cubic TiZn₆Rh in Fm3̄m, #225 by DFT (r2SCAN) -> formation enthalpy -0.20 eV/atom